Relaxed structures from a DFT study of an In vacancy near the interface of Al2O3 on As-terminated In0.5Ga0.5As(001)

They can include metastable forms and reference structures, such as a clean host or a free molecule. Learned potentials proposed many of the starting structures, and made any amorphous part.

A periodic cell (Al58As56Ga24H4In23O81, charge +3), relaxed in r2SCAN:
246
Lattice="11.849 0 0 0 11.7451 0 -0.5169 -0.4714 31.2563" pbc="T T T"
As 0.932 0.722 0.225
As 4.184 4.737 0.239
As 7.95 2.059 0.253
As 8.122 7.716 0.283
As 10.678 4.86 0.405
H 5.282 5.774 0.42
As 0.691 6.532 0.473
As 3.471 9.356 0.655
As 9.605 9.679 0.661
In -0.014 2.768 1.513
In 5.813 8.718 1.519
Ga 2.666 11.483 1.588
Ga 8.513 -0.01 1.71
In 5.767 2.967 1.693
Ga 2.645 5.754 1.876
Ga 9.032 5.926 1.87
In 11.714 8.614 1.896
As 4.11 1.331 3.019
As 10.104 1.381 3.058
As 7.458 4.401 3.176
As 4.208 7.215 3.182
As 7.26 10.16 3.211
As 1.447 4.129 3.254
As 1.413 10.173 3.319
As 10.17 7.244 3.54
In 11.587 -0.066 4.638
Ga 2.871 2.788 4.648
Ga 8.798 2.791 4.584
Ga 2.836 8.674 4.647
In 5.65 11.661 4.592
In 5.745 5.732 4.665
Ga 8.649 8.707 4.722
In -0.047 5.627 4.766
As 7.322 1.387 6.074
As 4.211 4.212 6.148
As 1.482 7.22 6.137
As 10.084 10.149 6.148
As 4.115 10.198 6.137
As 1.353 1.424 6.167
As 7.333 7.185 6.174
As 10.229 4.127 6.255
Ga 8.352 11.321 7.285
Ga 2.791 5.693 7.514
Ga 2.737 -0.106 7.608
Ga 8.754 5.718 7.619
In 11.661 8.617 7.6
In 5.676 8.653 7.6
As 11.669 2.63 7.726
In 5.734 2.748 7.659
As 1.327 4.21 8.912
As 4.092 7.143 9.039
As 1.424 10.105 9.036
As 4.109 1.308 9.094
As 7.314 4.298 9.068
As 10.043 7.208 9.085
As 7.275 10.153 9.1
Ga 2.743 2.819 10.473
In 11.611 5.677 10.489
Ga 2.772 8.595 10.533
Ga 8.67 8.679 10.539
In 5.69 -0.128 10.596
In 5.674 5.769 10.584
In 0.042 11.417 10.765
Ga 8.418 3.141 10.862
As 1.34 7.146 11.948
As 7.326 1.373 12.03
As 1.382 1.465 12.012
As 4.079 4.246 12.007
As 7.281 7.248 12.008
As 4.155 10.04 11.98
As 9.993 10.208 12.002
As 10.105 4.27 12.109
Ga 2.788 -0.157 13.307
Ga 2.647 5.676 13.465
Ga 8.623 5.767 13.455
In -0.218 8.649 13.463
Ga 8.748 0.019 13.552
In 5.737 2.866 13.576
In 5.731 8.661 13.622
In -0.2 2.791 13.688
As 4.115 1.248 14.785
As 1.379 10.255 14.764
As 3.978 7.121 14.892
As 9.954 7.185 14.879
As 7.383 10.298 14.898
As 7.292 4.432 15.045
As 1.374 4.282 15.135
As 10.088 1.355 15.191
Ga 2.826 8.877 16.224
Ga 8.745 8.805 16.334
In 5.602 -0.17 16.414
Ga 2.761 2.542 16.409
Ga 8.659 2.964 16.525
In 11.509 5.809 16.5
In -0.109 -0.241 16.621
In 5.476 5.745 16.566
As 0.749 7.998 17.475
As 6.559 7.982 17.494
H 8.401 0.349 17.749
As 2.115 0.562 17.73
As 4.552 3.548 17.698
As 7.29 1.384 17.809
As 4.62 9.592 17.818
As 10.624 9.473 17.924
As 9.981 4.517 18.236
H 1.097 7.723 18.922
Al 3.021 3.96 19.424
O 9.623 -0.232 19.719
O 1.413 4.674 19.737
O 6.869 5.917 19.804
O 0.005 1.969 19.927
Al -0.15 3.753 19.862
Al 6.913 7.865 19.905
Al 1.578 1.057 20.038
Al 8.62 5.728 19.971
O 6.941 9.645 20.156
O 4.56 0.338 20.301
Al 7.458 1.768 20.264
O 8.772 7.502 20.384
Al 10.413 1.064 20.488
O 9.143 2.352 20.506
O 2.769 2.464 20.506
O 3.825 5.168 20.543
Al 8.356 10.678 20.505
O 6.052 2.796 20.715
Al 5.673 10.845 20.696
Al 4.47 1.936 20.798
Al 5.47 5.767 20.869
O 7.167 0.174 20.999
Al 2.136 5.846 21.036
O 5.454 7.538 21.075
O 1.157 -0.117 21.246
O 2.642 7.521 21.411
O 11.153 3.875 21.582
O 8.737 4.972 21.591
O 0.39 6.399 21.594
Al 9.86 8.247 21.652
O -0.291 8.902 21.834
O 9.143 9.872 21.865
Al 9.34 3.339 22.007
Al 4.143 8.328 22.021
O 4.755 10.042 22.04
O 10.513 0.759 22.265
O 6.233 5.145 22.395
Al 1.088 7.859 22.393
Al 0.675 10.413 22.351
O 4.364 2.665 22.506
Al 6.152 3.347 22.462
O 1.986 4.775 22.504
O 7.779 2.56 22.608
Al 0.18 5.006 22.63
Al 2.717 3.254 22.882
Al 7.922 5.912 22.918
O 9.3 7.164 22.978
O 1.951 9.403 23.03
Al 9.749 10.849 23.208
Al 11.408 1.853 23.349
O 1.245 2.426 23.355
Al 4.801 10.979 23.603
O 5.896 0.758 23.725
O 10.093 3.013 23.667
O 4.112 7.721 23.724
O 11.43 10.746 23.8
O 8.488 0.027 23.999
Al 7.487 1.48 23.988
O 3.545 0.515 24.142
O 1.235 7.303 24.1
O 7.103 7.08 24.217
O 6.108 3.161 24.304
O -0.395 5.17 24.326
O 8.309 4.861 24.378
O 6.151 10.027 24.39
Al 4.65 1.932 24.453
O 9.078 9.446 24.522
Al 8.827 7.724 24.614
Al 2.591 8.57 24.566
O 3.238 3.309 24.666
Al 5.412 7.196 24.788
Al 9.956 4.308 24.896
O 3.778 9.964 24.865
O -0.072 1.405 25.044
Al 7.741 10.457 24.97
Al 6.685 4.624 25.113
Al 1.498 2.374 25.26
O 5.133 5.492 25.282
Al 0.823 6.083 25.337
Al -0.135 -0.302 25.395
Al 3.025 -0.307 25.688
O 7.918 1.667 25.787
Al 3.629 4.629 25.84
O 1.355 10.734 25.941
O 2.484 5.896 25.956
O 9.589 6.964 25.951
Al 5.34 9.851 26.005
O 2.46 1.292 26.307
O 4.962 1.95 26.271
O 0.979 3.677 26.278
O 5.352 8.093 26.33
O 2.241 8.43 26.328
O 9.87 3.458 26.44
O 10.312 0.002 26.483
Al 9.56 1.656 26.571
O 7.135 10.264 26.61
Al 6.582 2.313 26.758
O 6.828 4.079 26.758
O 4.421 11.099 26.901
O 0.311 6.677 26.951
Al 10.597 7.54 27.242
O 11.159 9.232 27.275
Al 1.147 9.543 27.347
Al 3.522 2.026 27.542
O 3.545 3.845 27.468
Al 2.177 6.981 27.479
Al 1.111 3.637 28.012
Al 10.637 10.806 27.994
Al 5.234 7.61 28.058
Al 9.707 3.698 28.278
O 3.858 6.518 28.258
Al 7.703 10.014 28.273
O 9.403 1.917 28.353
O 6.925 2.014 28.429
Al 6.77 4.821 28.356
O 6.607 6.558 28.443
O 8.394 8.455 28.404
O 0.478 11.113 28.389
O 1.872 2.12 28.645
O 11.358 4.104 28.701
O 1.715 5.264 28.731
O 1.79 8.431 28.673
Al 4.769 11.207 28.661
O 8.479 4.89 28.773
O 10.338 6.755 28.837
O 4.725 9.143 28.813
O 9.072 11.097 28.752
O 4.468 1.325 28.913
Al 3.637 4.882 28.982
O 6.565 11.173 29.031
Al 8.445 6.836 29.083
Al 8.033 0.8 29.19
O 5.443 4.079 29.243
O 2.993 11.026 29.214
Al 1.571 0.444 29.344
Al -0.059 5.753 29.292
Al 3.075 9.262 29.589
Al 5.691 2.334 29.688
H 9.513 9.4 30.488

A periodic cell (Al58As56Ga24H4In23O81, charge +3), relaxed in r2SCAN:
246
Lattice="11.849 0 0 0 11.7451 0 -0.5169 -0.4714 31.2563" pbc="T T T"
As 0.899 0.73 0.216
As 4.137 4.745 0.235
As 7.898 2.062 0.261
As 8.092 7.723 0.277
As 10.629 4.864 0.403
H 5.247 5.766 0.433
As 0.647 6.529 0.476
As 3.445 9.375 0.659
As 9.57 9.684 0.662
In 11.776 2.763 1.509
In 5.788 8.734 1.515
Ga 2.631 11.504 1.589
Ga 8.471 -0.009 1.713
In 5.683 2.964 1.691
Ga 2.6 5.763 1.876
Ga 8.991 5.941 1.871
In 11.676 8.616 1.9
As 4.039 1.341 3.06
As 10.046 1.385 3.056
As 7.386 4.408 3.14
As 1.39 4.134 3.25
As 4.162 7.233 3.175
As 7.216 10.171 3.216
As 1.364 10.201 3.307
As 10.124 7.265 3.547
Ga 8.669 2.772 4.546
In 5.615 -0.07 4.611
In 5.694 5.737 4.649
Ga 2.804 8.721 4.621
In 11.497 11.649 4.644
Ga 2.733 2.764 4.686
Ga 8.612 8.737 4.742
In 11.719 5.602 4.754
As 7.276 1.369 6.062
As 1.408 7.247 6.096
As 1.195 1.409 6.23
As 10.077 4.121 6.188
As 4.144 4.188 6.17
As 7.272 7.207 6.158
As 4.06 10.23 6.153
As 10.005 10.164 6.173
Ga 3.104 6.053 7.275
Ga 8.664 -0.067 7.516
Ga 2.661 -0.097 7.645
Ga 8.673 5.723 7.585
In 11.664 8.709 7.597
In 5.736 8.781 7.6
In 5.789 2.807 7.657
As 11.648 2.935 7.715
As 10.124 1.398 8.918
As 10.011 7.242 9.018
As 4.142 1.318 9.074
As 7.348 4.303 9.096
As 4.179 7.223 9.08
As 1.393 10.138 9.1
As 7.358 10.232 9.058
In 11.65 -0.099 10.502
Ga 8.744 2.818 10.467
Ga 2.772 8.657 10.517
In 5.767 -0.146 10.608
In 5.747 5.746 10.576
Ga 8.668 8.742 10.551
In 11.358 5.904 10.756
Ga 3.087 2.499 10.89
As 1.429 7.112 11.939
As 1.342 1.349 12.047
As 7.406 1.399 11.973
As 7.318 7.244 12.009
As 4.191 10.036 11.976
As 10.083 10.188 11.996
As 10.05 4.137 12.076
As 4.179 4.27 12.092
Ga 2.815 11.538 13.335
Ga 8.644 5.711 13.43
Ga 8.769 -0.024 13.482
Ga 2.665 5.636 13.536
In -0.179 8.64 13.453
In 5.871 2.816 13.593
In 5.764 8.649 13.621
In -0.162 2.795 13.692
As 4.165 1.233 14.764
As 9.99 7.144 14.841
As 1.411 10.216 14.791
As 4.008 7.116 14.902
As 7.417 10.288 14.886
As 7.336 4.424 15.079
As 10.101 1.329 15.156
As 1.392 4.254 15.175
Ga 8.779 8.776 16.301
Ga 2.853 8.853 16.255
In 5.636 -0.19 16.401
Ga 2.81 2.501 16.407
Ga 8.702 2.933 16.528
In 11.512 5.8 16.51
In -0.11 -0.249 16.611
In 5.499 5.731 16.578
As 0.763 7.98 17.489
As 6.591 7.969 17.489
As 2.125 0.534 17.721
As 4.573 3.535 17.707
H 8.418 0.328 17.76
As 7.311 1.367 17.807
As 4.655 9.582 17.822
As 10.632 9.454 17.911
As 9.993 4.503 18.243
H 1.091 7.705 18.941
Al 3.027 3.95 19.422
O 9.634 -0.247 19.723
O 1.42 4.664 19.736
O 6.874 5.906 19.806
O 0.01 1.957 19.921
Al -0.142 3.742 19.865
Al 6.921 7.854 19.904
Al 1.582 1.042 20.029
Al 8.626 5.716 19.973
O 6.949 9.634 20.158
O 4.564 0.327 20.302
Al 7.461 1.757 20.262
O 8.778 7.491 20.384
Al 10.419 1.053 20.489
O 9.145 2.341 20.508
O 2.773 2.449 20.491
O 3.829 5.16 20.541
Al 8.361 10.669 20.505
O 6.055 2.783 20.716
Al 5.677 10.833 20.693
Al 4.471 1.925 20.796
Al 5.474 5.759 20.868
O 7.171 0.164 20.997
Al 2.139 5.837 21.034
O 5.457 7.529 21.073
O 1.155 -0.127 21.24
O 2.643 7.513 21.408
O 11.158 3.86 21.586
O 8.742 4.963 21.595
O 0.391 6.39 21.589
Al 9.861 8.238 21.655
O -0.292 8.893 21.83
O 9.142 9.863 21.868
Al 9.34 3.328 22.009
Al 4.146 8.32 22.018
O 4.756 10.034 22.039
O 10.515 0.753 22.267
Al 0.67 10.406 22.348
O 6.234 5.137 22.394
Al 1.089 7.852 22.388
O 4.36 2.66 22.503
Al 6.151 3.338 22.462
O 1.987 4.771 22.504
O 7.779 2.554 22.611
Al 0.181 5 22.63
Al 2.718 3.253 22.891
Al 7.921 5.902 22.919
O 9.295 7.158 22.981
O 1.948 9.398 23.026
Al 9.744 10.841 23.211
Al 11.408 1.85 23.347
O 1.244 2.425 23.356
Al 4.796 10.973 23.6
O 5.891 0.753 23.724
O 10.09 3.007 23.67
O 4.109 7.716 23.723
O 11.425 10.735 23.801
O 8.484 0.022 24.001
Al 7.482 1.475 23.991
O 3.54 0.51 24.142
O 1.232 7.298 24.095
O 7.097 7.073 24.217
O 6.102 3.155 24.305
O -0.4 5.167 24.323
O 8.304 4.854 24.382
O 6.145 10.022 24.39
Al 4.646 1.927 24.455
O 9.071 9.441 24.525
Al 8.818 7.719 24.614
Al 2.586 8.566 24.563
O 3.236 3.306 24.669
Al 5.407 7.193 24.789
Al 9.952 4.302 24.898
O 3.772 9.96 24.864
O -0.074 1.396 25.039
Al 7.734 10.454 24.972
Al 6.679 4.62 25.114
Al 1.49 2.368 25.261
O 5.127 5.489 25.283
Al 0.816 6.083 25.332
Al -0.143 -0.308 25.394
Al 3.018 -0.311 25.687
O 7.907 1.661 25.791
Al 3.623 4.627 25.842
O 1.348 10.73 25.941
O 2.474 5.891 25.956
O 9.577 6.959 25.953
Al 5.332 9.848 26.005
O 2.452 1.287 26.307
O 4.953 1.945 26.273
O 0.967 3.67 26.278
O 5.343 8.09 26.33
O 2.232 8.426 26.325
O 9.86 3.453 26.442
O 10.304 0.002 26.484
Al 9.546 1.652 26.578
O 7.126 10.264 26.611
Al 6.571 2.309 26.761
O 6.815 4.075 26.761
O 0.301 6.677 26.944
O 4.412 11.094 26.901
Al 10.587 7.537 27.239
O 11.148 9.23 27.273
Al 1.137 9.54 27.345
Al 3.51 2.024 27.542
O 3.535 3.843 27.468
Al 2.164 6.979 27.477
Al 1.095 3.635 28.011
Al 10.625 10.804 27.995
Al 5.22 7.609 28.059
Al 9.692 3.696 28.28
O 3.844 6.516 28.258
Al 7.691 10.014 28.274
O 9.387 1.915 28.359
O 6.91 2.014 28.433
Al 6.754 4.818 28.359
O 6.593 6.556 28.442
O 8.381 8.454 28.404
O 0.466 11.11 28.387
O 1.859 2.119 28.643
O 11.343 4.101 28.705
O 1.697 5.265 28.728
O 1.778 8.429 28.671
Al 4.755 11.205 28.662
O 8.464 4.889 28.771
O 10.325 6.753 28.834
O 4.71 9.14 28.816
O 9.059 11.098 28.752
O 4.454 1.323 28.912
Al 3.62 4.881 28.982
O 6.552 11.171 29.032
Al 8.43 6.834 29.079
Al 8.015 0.798 29.197
O 2.979 11.026 29.212
Al 1.555 0.444 29.342
O 5.425 4.08 29.25
Al -0.075 5.749 29.294
Al 3.059 9.263 29.589
Al 5.674 2.333 29.69
H 9.487 9.406 30.493

A periodic cell (Al58As56Ga24H4In23O81, charge +2, net moment 1 μB), relaxed in r2SCAN:
246
Lattice="11.849 0 0 0 11.7451 0 -0.5169 -0.4714 31.2563" pbc="T T T"
As 0.904 0.738 0.223
As 4.136 4.744 0.237
As 7.907 2.07 0.26
As 8.096 7.731 0.283
As 10.634 4.866 0.419
H 5.246 5.765 0.43
As 0.652 6.533 0.503
As 3.446 9.376 0.659
As 9.577 9.692 0.67
In 11.78 2.765 1.535
In 5.784 8.737 1.537
Ga 2.633 11.502 1.601
Ga 8.482 0.002 1.732
In 5.691 2.966 1.706
Ga 2.607 5.755 1.898
Ga 8.991 5.948 1.884
In 11.673 8.622 1.927
As 4.049 1.339 3.063
As 10.055 1.39 3.084
As 7.389 4.416 3.155
As 4.167 7.229 3.192
As 7.224 10.178 3.223
As 1.397 4.131 3.274
As 1.371 10.203 3.324
As 10.125 7.265 3.564
In 5.622 -0.067 4.629
Ga 8.677 2.786 4.578
Ga 2.804 8.714 4.646
Ga 2.748 2.754 4.709
In 5.698 5.742 4.68
In 11.524 11.663 4.681
In 11.721 5.601 4.785
Ga 8.618 8.748 4.765
As 7.275 1.378 6.08
As 1.401 7.255 6.12
As 10.061 4.149 6.223
As 4.14 4.198 6.19
As 7.273 7.222 6.175
As 4.071 10.223 6.163
As 10.012 10.177 6.19
As 1.231 1.413 6.254
Ga 3.06 6.032 7.335
Ga 8.663 -0.06 7.541
Ga 8.689 5.774 7.624
In 11.625 8.686 7.638
In 5.735 8.781 7.624
Ga 2.668 -0.111 7.659
In 5.784 2.815 7.682
As 11.634 2.964 7.759
As 10.112 1.41 8.953
As 4.134 1.321 9.088
As 7.363 4.303 9.106
As 4.175 7.224 9.098
As 10.077 7.171 9.1
As 1.398 10.117 9.109
As 7.377 10.217 9.078
In -0.119 5.497 10.338
In 11.659 -0.105 10.501
Ga 8.76 2.837 10.522
In 5.768 -0.15 10.611
In 5.747 5.734 10.575
Ga 2.748 8.618 10.564
Ga 8.707 8.702 10.557
Ga 3.033 2.546 10.859
As 1.354 7.062 11.895
As 7.397 1.398 11.983
As 10.126 4.213 12.009
As 7.319 7.238 12.008
As 4.187 10.034 11.978
As 10.085 10.188 11.999
As 1.341 1.345 12.053
As 4.17 4.272 12.093
Ga 2.808 11.535 13.334
Ga 8.688 5.71 13.383
In -0.187 8.601 13.415
Ga 8.767 -0.024 13.48
Ga 2.642 5.67 13.495
In -0.197 2.815 13.65
In 5.858 2.818 13.589
In 5.76 8.641 13.613
As 4.156 1.231 14.767
As 9.988 7.139 14.842
As 1.407 10.186 14.774
As 4.005 7.106 14.901
As 7.418 10.278 14.883
As 7.356 4.427 15.049
As 10.11 1.328 15.148
As 1.39 4.249 15.146
Ga 2.852 8.842 16.252
Ga 8.783 8.77 16.297
In 5.63 -0.202 16.386
Ga 2.797 2.509 16.397
Ga 8.702 2.929 16.5
In 11.522 5.789 16.49
In 5.514 5.719 16.556
In -0.099 11.482 16.587
As 0.761 7.971 17.49
As 6.59 7.962 17.488
As 2.121 0.542 17.726
As 4.567 3.53 17.71
H 8.418 0.327 17.751
As 7.31 1.366 17.786
As 4.656 9.579 17.828
As 10.636 9.452 17.909
As 9.991 4.507 18.238
H 1.086 7.691 18.943
Al 3.022 3.954 19.418
O 9.627 -0.243 19.726
O 1.416 4.668 19.739
O 6.876 5.904 19.81
O 0.004 1.962 19.927
Al -0.151 3.748 19.859
Al 6.92 7.852 19.898
Al 1.577 1.048 20.03
Al 8.63 5.716 19.97
Al 7.457 1.753 20.228
O 6.947 9.63 20.162
O 4.552 0.335 20.307
O 8.777 7.491 20.388
Al 10.412 1.058 20.488
O 9.135 2.341 20.512
O 2.765 2.462 20.513
O 3.826 5.162 20.544
Al 8.354 10.67 20.502
O 6.065 2.785 20.716
Al 5.665 10.832 20.672
Al 4.473 1.938 20.787
Al 5.474 5.757 20.867
O 7.16 0.167 20.98
Al 2.136 5.84 21.032
O 5.456 7.527 21.074
O 1.149 -0.118 21.246
O 2.642 7.517 21.407
O 11.155 3.863 21.585
O 8.742 4.965 21.597
O 0.388 6.395 21.589
Al 9.856 8.243 21.654
O -0.296 8.898 21.83
O 9.138 9.869 21.87
Al 9.336 3.329 22.01
Al 4.147 8.322 22.014
O 4.754 10.036 22.033
O 10.509 0.755 22.269
Al 0.666 10.411 22.349
O 6.234 5.137 22.396
Al 1.087 7.858 22.382
O 4.367 2.665 22.501
Al 6.157 3.338 22.462
O 1.985 4.775 22.504
O 7.783 2.562 22.63
Al 0.179 5.002 22.625
Al 2.716 3.25 22.867
Al 7.92 5.905 22.917
O 9.293 7.163 22.983
O 1.945 9.405 23.024
Al 9.742 10.851 23.208
Al 11.408 1.854 23.343
O 1.244 2.427 23.348
Al 4.796 10.979 23.594
O 5.891 0.757 23.729
O 10.095 3.011 23.671
O 4.108 7.721 23.721
O 11.421 10.737 23.802
O 8.482 0.025 24.006
Al 7.48 1.479 23.998
O 3.539 0.515 24.138
O 1.234 7.306 24.089
O 7.094 7.073 24.22
O 6.098 3.161 24.309
O -0.401 5.173 24.32
O 8.305 4.859 24.384
O 6.143 10.025 24.388
Al 4.643 1.934 24.452
O 9.068 9.442 24.527
Al 8.815 7.72 24.617
Al 2.584 8.572 24.56
O 3.231 3.309 24.66
Al 5.403 7.195 24.788
Al 9.953 4.304 24.898
O 3.771 9.966 24.86
O -0.068 1.398 25.033
Al 7.732 10.454 24.972
Al 6.677 4.626 25.113
Al 1.494 2.373 25.253
O 5.122 5.491 25.282
Al 0.815 6.093 25.323
Al -0.144 -0.302 25.394
Al 3.018 -0.306 25.684
O 7.902 1.665 25.797
Al 3.617 4.628 25.837
O 1.348 10.735 25.939
O 2.47 5.893 25.951
O 9.571 6.963 25.959
Al 5.329 9.851 26.003
O 2.452 1.292 26.304
O 4.947 1.954 26.273
O 0.964 3.67 26.275
O 5.338 8.093 26.328
O 2.234 8.432 26.323
O 9.857 3.457 26.444
O 10.305 0.01 26.484
Al 9.541 1.657 26.583
O 7.124 10.261 26.61
Al 6.565 2.317 26.764
O 6.814 4.083 26.761
O 0.3 6.693 26.924
O 4.412 11.099 26.897
Al 10.589 7.537 27.244
O 11.145 9.234 27.274
Al 1.136 9.545 27.344
Al 3.505 2.03 27.544
O 3.526 3.849 27.468
Al 2.153 6.981 27.475
Al 1.09 3.641 28.008
Al 10.623 10.809 27.996
Al 5.212 7.612 28.058
Al 9.688 3.7 28.284
O 3.836 6.519 28.255
Al 7.691 10.015 28.276
O 9.382 1.92 28.361
O 6.905 2.018 28.435
Al 6.75 4.827 28.36
O 6.588 6.564 28.444
O 8.387 8.457 28.406
O 0.464 11.117 28.385
O 1.855 2.124 28.64
O 11.339 4.098 28.709
O 1.685 5.271 28.729
O 1.774 8.435 28.669
O 9.055 11.103 28.748
Al 4.751 11.209 28.66
O 8.461 4.896 28.773
O 10.332 6.75 28.839
O 4.705 9.145 28.81
O 4.451 1.328 28.912
Al 3.613 4.886 28.986
O 6.548 11.172 29.03
Al 8.432 6.84 29.092
Al 8.009 0.801 29.203
O 5.421 4.085 29.245
O 2.975 11.031 29.207
Al 1.551 0.45 29.348
Al -0.086 5.736 29.337
Al 3.055 9.267 29.592
Al 5.671 2.339 29.697
H 9.5 9.411 30.501

A periodic cell (Al58As56Ga24H4In23O81, charge +2, net moment 1 μB), relaxed in r2SCAN:
246
Lattice="11.849 0 0 0 11.7451 0 -0.5169 -0.4714 31.2563" pbc="T T T"
As 0.941 0.724 0.234
As 4.173 4.722 0.238
As 7.95 2.058 0.254
As 8.125 7.714 0.289
As 10.676 4.849 0.417
H 5.274 5.756 0.421
As 0.69 6.523 0.502
As 3.474 9.35 0.656
As 9.61 9.675 0.671
In -0.017 2.758 1.54
In 5.809 8.711 1.544
Ga 2.666 11.471 1.606
Ga 8.518 -0.012 1.731
In 5.757 2.953 1.707
Ga 2.646 5.734 1.899
Ga 9.029 5.92 1.881
In 11.707 8.606 1.929
As 4.112 1.316 3.04
As 10.103 1.377 3.084
As 7.449 4.394 3.179
As 4.208 7.2 3.195
As 7.264 10.156 3.224
As 1.444 4.117 3.282
As 1.413 10.164 3.337
As 10.165 7.229 3.559
Ga 8.787 2.793 4.609
In 5.66 11.653 4.626
Ga 2.869 2.769 4.679
In 5.746 5.723 4.688
Ga 2.835 8.658 4.67
Ga 8.654 8.705 4.748
In 11.592 11.673 4.672
In -0.062 5.606 4.805
As 7.335 1.373 6.103
As 1.375 1.394 6.199
As 4.215 4.2 6.167
As 1.48 7.203 6.157
As 7.329 7.186 6.189
As 10.093 10.134 6.17
As 4.12 10.181 6.152
As 10.198 4.116 6.284
Ga 8.414 11.347 7.357
Ga 2.797 5.684 7.542
Ga 8.753 5.724 7.639
In 11.705 8.638 7.642
In 5.683 8.652 7.624
Ga 2.729 11.585 7.646
In 5.742 2.738 7.685
As 11.686 2.602 7.767
As 1.344 4.196 8.947
As 4.101 1.304 9.107
As 7.329 4.286 9.087
As 4.079 7.158 9.06
As 10.046 7.224 9.095
As 7.283 10.149 9.118
As 1.362 10.174 9.119
In 11.522 0.078 10.342
Ga 2.731 2.796 10.53
In 11.608 5.678 10.493
Ga 2.738 8.632 10.542
In 5.695 -0.124 10.601
In 5.678 5.768 10.586
Ga 8.698 8.714 10.584
Ga 8.48 3.077 10.83
As 1.317 1.389 11.949
As 10.073 10.267 11.945
As 7.326 1.37 12.044
As 4.088 4.25 12.018
As 1.341 7.146 11.955
As 7.29 7.245 12.007
As 4.156 10.041 11.985
As 10.111 4.261 12.114
Ga 2.746 -0.161 13.267
Ga 8.632 5.766 13.449
In -0.208 8.696 13.42
Ga 8.775 -0.021 13.507
Ga 2.651 5.677 13.47
In -0.158 2.767 13.649
In 5.74 2.865 13.578
In 5.736 8.656 13.615
As 4.092 1.243 14.76
As 1.39 10.255 14.775
As 3.983 7.121 14.902
As 9.969 7.205 14.851
As 7.394 10.295 14.887
As 7.3 4.431 15.047
As 1.375 4.274 15.134
As 10.1 1.349 15.161
Ga 2.83 8.874 16.233
Ga 8.756 8.804 16.322
In 5.595 -0.176 16.373
Ga 2.766 2.538 16.402
Ga 8.675 2.949 16.496
In 11.506 5.814 16.473
In -0.107 -0.234 16.611
In 5.486 5.74 16.567
As 0.747 7.994 17.477
As 6.567 7.982 17.494
H 8.395 0.335 17.73
As 2.113 0.571 17.744
As 4.553 3.539 17.71
As 7.29 1.377 17.78
As 4.634 9.602 17.822
As 10.627 9.475 17.922
As 9.983 4.522 18.229
H 1.089 7.71 18.925
Al 3.017 3.96 19.426
O 9.616 -0.229 19.722
O 1.412 4.676 19.74
O 6.872 5.912 19.808
O 0.001 1.973 19.936
Al -0.156 3.759 19.856
Al 6.914 7.861 19.901
Al 1.575 1.063 20.048
Al 8.625 5.724 19.968
Al 7.458 1.761 20.223
O 6.941 9.639 20.163
O 4.546 0.346 20.307
O 8.772 7.499 20.388
Al 10.407 1.066 20.487
O 9.135 2.351 20.508
O 2.762 2.479 20.549
O 3.825 5.169 20.547
Al 8.349 10.679 20.503
O 6.068 2.796 20.713
Al 5.66 10.842 20.672
Al 4.478 1.948 20.789
Al 5.473 5.763 20.87
O 7.155 0.177 20.979
Al 2.136 5.848 21.035
O 5.455 7.533 21.077
O 1.152 -0.109 21.258
O 2.642 7.524 21.409
O 11.15 3.877 21.58
O 8.739 4.971 21.593
O 0.39 6.401 21.594
Al 9.857 8.249 21.652
O -0.294 8.904 21.835
O 9.139 9.876 21.866
Al 9.338 3.337 22.008
Al 4.146 8.328 22.017
O 4.753 10.043 22.033
O 10.507 0.757 22.267
O 6.236 5.143 22.398
Al 1.089 7.862 22.389
Al 0.671 10.415 22.354
O 4.38 2.666 22.505
Al 6.164 3.343 22.462
O 1.986 4.775 22.503
O 7.788 2.565 22.628
Al 0.181 5.005 22.626
Al 2.717 3.242 22.844
Al 7.924 5.911 22.918
O 9.298 7.167 22.981
O 1.949 9.407 23.029
Al 9.747 10.855 23.206
Al 11.411 1.852 23.343
O 1.246 2.425 23.341
Al 4.803 10.981 23.596
O 5.897 0.757 23.731
O 10.1 3.013 23.668
O 4.112 7.722 23.722
O 11.426 10.745 23.803
O 8.486 0.027 24.005
Al 7.485 1.482 23.998
O 3.544 0.516 24.136
O 1.238 7.307 24.094
O 7.101 7.076 24.22
O 6.109 3.161 24.309
O -0.395 5.174 24.321
Al 4.648 1.937 24.448
O 8.313 4.862 24.381
O 6.15 10.025 24.387
O 9.076 9.444 24.524
Al 8.825 7.722 24.618
Al 2.591 8.573 24.563
O 3.233 3.307 24.651
Al 5.409 7.193 24.787
Al 9.96 4.305 24.897
O 3.778 9.967 24.861
O -0.061 1.403 25.034
Al 7.738 10.454 24.97
Al 6.686 4.626 25.113
Al 1.507 2.377 25.246
O 5.13 5.489 25.28
Al 0.825 6.089 25.326
Al -0.133 -0.299 25.395
Al 3.026 -0.305 25.684
O 7.912 1.665 25.796
Al 3.623 4.624 25.832
O 1.357 10.735 25.94
O 2.482 5.894 25.951
O 9.583 6.966 25.959
Al 5.337 9.849 26.003
O 2.46 1.293 26.302
O 4.956 1.956 26.27
O 0.978 3.674 26.271
O 5.347 8.091 26.327
O 2.244 8.432 26.326
O 9.867 3.457 26.442
O 10.315 0.009 26.484
Al 9.552 1.657 26.579
O 7.133 10.255 26.609
Al 6.575 2.317 26.763
O 6.827 4.082 26.76
O 0.312 6.689 26.929
O 4.422 11.101 26.896
Al 10.6 7.536 27.247
O 11.158 9.232 27.277
Al 1.148 9.544 27.347
Al 3.516 2.027 27.543
O 3.535 3.847 27.465
Al 2.166 6.979 27.477
Al 1.107 3.639 28.005
Al 10.636 10.807 27.996
Al 5.226 7.609 28.057
Al 9.703 3.697 28.284
O 3.85 6.516 28.257
Al 7.703 10.01 28.275
O 9.396 1.918 28.357
O 6.918 2.014 28.433
Al 6.766 4.826 28.358
O 6.603 6.563 28.445
O 8.401 8.453 28.408
O 0.476 11.116 28.388
O 1.867 2.12 28.64
O 11.355 4.096 28.703
O 1.702 5.267 28.73
O 1.787 8.433 28.671
O 9.068 11.098 28.747
Al 4.765 11.207 28.659
O 8.476 4.892 28.774
O 10.346 6.748 28.843
O 4.72 9.143 28.807
O 4.465 1.326 28.912
Al 3.629 4.881 28.984
O 6.561 11.169 29.027
Al 8.447 6.837 29.096
Al 8.024 0.798 29.197
O 5.437 4.081 29.239
O 2.99 11.026 29.208
Al 1.568 0.445 29.35
Al -0.07 5.733 29.335
Al 3.072 9.262 29.592
Al 5.685 2.336 29.697
H 9.531 9.393 30.502
